Calculated properties

At the GGA-PBEsol level, a (100) slab of CaMgGa3 (space group I-4m2) (film thickness 8.5 Å) (remark: doubtful) shows a DOS within ~0.2 eV of E_F of 0.404 states/eV per atom.
At the r²SCAN+D3(BJ)-ATM level, the (010) surface of La2InGe (space group Amm2) (4.6 Å film) shows an E_vac − E_F of 3.01 eV.
According to vdW-DF2, a (110) slab of Pt3Cu (space group P4/mmm) (film thickness 3.9 Å) has a calculated band gap E_g of 0.00 eV.
At the r²SCAN+D3(BJ) level, the point defect Pb_Sn (site 1 of 2) in Mg3Sn2ZnO6 (space group Pm) (1-in-4 replacement) shows an a-axis lattice constant of 3.748 Å, a lattice constant b of 4.121 Å, a cell length c of 9.860 Å, an average distance from the impurity site to the 4 nearest atoms of 2.413 Å and a per-atom volume change ΔV/V_0 of 0.763 %.